Calculated properties

Compound & Case & Theory & Remark & Result \\
\hline
bcc W bicrystal with interstitial C at its Σ3 (111)[11̄0] symmetric tilt boundary & one C atom per 0.17 nm² of boundary, pulled along its normal at 0 K with the lateral lattice held, 30-site bicrystal 4.5 Å across at its narrowest with boundaries 14 Å apart, strain counted from the clean bicrystal's length, tension positive & RPBE & - & normal component of stress at 0% extension -2.8 GPa; normal component of stress at 3% extension 10.4 GPa; normal component of stress at 6% extension 20.5 GPa; normal component of stress at 9% extension 27.8 GPa; normal component of stress at 12% extension 32.8 GPa \\
perfect crystal of fcc Cu & pulled normal to (113) at 0 K with the lateral lattice held and no shear, in its smallest cell, which allows no slip, tension positive & DFT-PBEsol & - & normal component of stress at 31.5% extension 24.0 GPa; normal component of stress at 33% extension 24.0 GPa; normal component of stress at 36% extension 23.9 GPa; normal component of stress at 39% extension 23.6 GPa \\
Σ7 (321)[-111] symmetric tilt grain boundary in bcc Mo & pulled along its normal at 0 K with the lateral lattice held, 30-site bicrystal 2.7 Å across at its narrowest with boundaries 13 Å apart, 450 eV cutoff, strain counted from the clean bicrystal's length, tension positive & DFT (r2SCAN) & - & normal component of stress at 0% extension 0.0 GPa; normal component of stress at 3% extension 9.7 GPa; normal component of stress at 6% extension 17.5 GPa; normal component of stress at 9% extension 23.4 GPa; normal component of stress at 9.75% extension 24.6 GPa \\
substitutional lead impurity at the Σ5 (210)[001] symmetric tilt grain boundary in face-centered cubic aluminum & one Pb atom per 0.18 nm² of boundary, pulled along its normal at 0 K with the lateral lattice held, 32-site bicrystal 4.0 Å across at its narrowest with boundaries 15 Å apart, strain counted from the clean bicrystal's length, tension positive & DFT (r2SCAN) & - & normal component of stress at 0% extension -6.6 GPa; normal component of stress at 3% extension -2.6 GPa; normal component of stress at 6% extension 0.6 GPa; normal component of stress at 9% extension 2.7 GPa; normal component of stress at 12% extension 3.4 GPa; normal component of stress at 15% extension 4.5 GPa \\
(101)[010] symmetric tilt grain boundary in C11b WSi2 & pulled along its normal at 0 K with the lateral lattice held, 24-site bicrystal 3.2 Å across at its narrowest with boundaries 12 Å apart, 450 eV cutoff, strain counted from the clean bicrystal's length, tension positive & RPBE & - & normal component of stress at 0% extension 0.4 GPa; normal component of stress at 3% extension 12.0 GPa; normal component of stress at 6% extension 21.2 GPa; normal component of stress at 9% extension 27.9 GPa; normal component of stress at 12% extension 32.5 GPa; normal component of stress at 15% extension 34.8 GPa \\
a perfect crystal of fcc Rh & pulled normal to (111) at 0 K with the lateral lattice held and no shear, in its smallest cell, which allows no slip, tension positive & DFT-PBEsol & - & normal component of stress at 0% extension 0.0 GPa; normal component of stress at 3% extension 15.3 GPa; normal component of stress at 6% extension 26.5 GPa; normal component of stress at 9% extension 34.3 GPa; normal component of stress at 12% extension 39.4 GPa; normal component of stress at 15% extension 42.5 GPa \\
Th substituting for Ir at the Σ5 (210)[001] symmetric tilt grain boundary in fcc Ir & one Th atom per 0.17 nm² of boundary, pulled along its normal at 0 K with the lateral lattice held, 30-site bicrystal 3.9 Å across at its narrowest with boundaries 13 Å apart, strain counted from the clean bicrystal's length, tension positive & RPBE & - & normal component of stress at 0% extension -26.5 GPa; normal component of stress at 3% extension -11.0 GPa; normal component of stress at 6% extension 1.3 GPa; normal component of stress at 9% extension 10.5 GPa; normal component of stress at 12% extension 16.9 GPa; normal component of stress at 15% extension 20.8 GPa \\
the Σ9 (221)[1-10] symmetric tilt grain boundary in CsCl-type NiAl & pulled along its normal at 0 K with the lateral lattice held, 56-site bicrystal 4.0 Å across at its narrowest with boundaries 14 Å apart, 450 eV cutoff, strain counted from the clean bicrystal's length, tension positive & DFT (r2SCAN) & a lower structure of the boundary may exist; not fully relaxed & normal component of stress at 21% extension 15.5 GPa \\
Σ5 (310)[001] symmetric tilt grain boundary in fcc Ag & pulled along its normal at 0 K with the lateral lattice held, 40-site bicrystal 4.1 Å across at its narrowest with boundaries 13 Å apart, 450 eV cutoff, strain counted from the clean bicrystal's length, tension positive & DFT (r2SCAN) & - & normal component of stress at 0% extension 0.6 GPa; normal component of stress at 3% extension 3.5 GPa; normal component of stress at 6% extension 5.6 GPa; normal component of stress at 9% extension 7.4 GPa; normal component of stress at 12% extension 8.8 GPa; normal component of stress at 13.5% extension 9.2 GPa \\